Computed values

the (111) monoclinic P2 Th1 surface (space group P21/m, #11) was studied in r2SCAN+rVV10 (remark: perhaps lowered by a distortion), where its specific surface energy equals 1.00 J/m².
Within DFT-PBE, the (110) surface of TaTc (space group Pm-3m) is found to have a specific surface energy of 2.95 J/m².
the (001) orthorhombic Au2 Th1 Y1 surface (space group Amm2, #38) was studied in DFT-r2SCAN, where its specific surface energy equals 1.03 J/m².
Within DFT-r2SCAN, the (110) full-Heusler YPd2Bi surface is found to have a specific surface energy of 0.90 J/m².
the (331) cubic Pd2 Rb1 surface (space group Fd-3m, #227) was studied in r2SCAN+rVV10, where its specific surface energy equals 0.86 J/m².
The (11-22) surface of K2ZrO3 (space group P63/mcm) was studied in DFT-r2SCAN, where its specific surface energy equals 0.64 J/m².
the (11-20) rhombohedral neodymium magnesium titanate surface (space group R-3, #148) was studied in DFT-r2SCAN, where its specific surface energy equals 1.24 J/m².
Within r2SCAN+rVV10, the (001) tetragonal Ag1 Ba1 P1 surface (space group P4/nmm, #129) is found to have a specific surface energy of 0.42 J/m².
Within DFT-PBE, the (10-12) hexagonal Ga4 Li1 Y1 surface (space group P-6m2, #187) is found to have a specific surface energy of 0.91 J/m².
Within r2SCAN+rVV10, the (013) surface of La2RhPtH (space group Amm2) (remark: perhaps lowered by a distortion) is found to have a specific surface energy of 1.25 J/m².
the (110) orthorhombic Ag1 S4 Sc1 Ti1 surface (space group Imma, #74) (another cut) was studied in r2SCAN+rVV10, where its specific surface energy equals 0.70 J/m².
the (10-11) trigonal Au9 Mg1 surface (space group P-3m1, #164) was studied in DFT-r2SCAN, where its specific surface energy equals 0.93 J/m².
The (0001) surface of SrPt2 (space group P6/mmm) (another cut) was studied in DFT-PBE, where its specific surface energy equals 1.34 J/m².
The (110) surface of LiNi2Sn (space group Fm-3m) (no spin) was studied in r2SCAN+rVV10, where its specific surface energy equals 1.33 J/m².
the (110) cubic Al1 Zn2 Zr1 surface (space group Fm-3m, #225) was studied in DFT-PBE (remark: perhaps lowered by a distortion), where its specific surface energy equals 0.61 J/m².
The (010) surface of LiRu2Al3 (space group Cmmm) was studied in r2SCAN+rVV10, where its specific surface energy equals 1.99 J/m².